First-principles data

Q: What does r²SCAN+rVV10 give for the etch step (*N)3SiF + HCl(g) → (*N)2SiClF + *NH (HCl breaking the Si-N back bond) on β-Si3N4(10-10) (NH2: 4.5 nm⁻², NH: 4.5 nm⁻²) (simulation box with 1.32 nm² in-plane area)?
A: The vacuum-aligned HOMO level of the starting slab is -5.01 eV, the vacuum-referenced lowest unoccupied eigenvalue of the slab prior to the step is -0.74 eV and the change in outward dipole moment per cell from the initial surface to the adsorbed products is -0.03 e Å.

Q: What does HSE06 on r²SCAN geometries give for an In atom (bonded to 5 O; 2.84 Å from the defect) at interstitial H (charge +1; as a hydroxyl; nearest metals In at 2.6 Å, In at 2.7 Å, In at 2.7 Å, In at 2.8 Å and In at 2.8 Å) in amorphous In-Zn oxide (In:Zn = 5:1) (remark: such values missed their lab check, which had only other elements; a learned potential made the glass)?
A: The ¹¹⁵In quadrupolar coupling constant C_Q is -214 MHz.

Q: What does r²SCAN+rVV10//rev-vdW-DF2 give for the conversion of surface-bound CH3OH to surface-bound CH3O and one H adatom on Rh(211) with acac preadsorbed at an areal density of 1.7 nm⁻² (1.78 nm² cell, acac: acetylacetonate) (remark: the same calculation in rev-vdW-DF2 missed its lab check on clean surfaces' barriers; the barrier may be too high, as the path starts above the reactants' lowest state; the slab's lower magnetic state isn't used)?
A: The forward activation barrier from the adsorbed reactant is 0.84 eV and the activation energy of the reverse reaction from the separately adsorbed products is 1.20 eV.

Task: estimate the RPBE//r²SCAN+rVV10 result for the reaction H* + H* → H2(g) (recombinative desorption) at two bonded surface atoms (Ga-H and N-H) on clean GaN(10-10) but for one Mg atom in the closest like top site not directly bonded to the site (slab model with a 1.32 nm² lateral cell) (remark: r2SCAN+rVV10 missed its lab check on barriers).
Answer: Ea 2.28 eV and reverse activation energy from the adsorbed products 0.80 eV